Calculated properties

IrGaGe (F-43m) / vdW-DF3-opt2 / lowest zone-center optical phonon frequency (negative if imaginary): 154.9 1/cm
Heusler TaCo2Al / SevenNet-0 (machine-learned potential) / lowest zone-center optical phonon frequency (negative if imaginary): 57.25 1/cm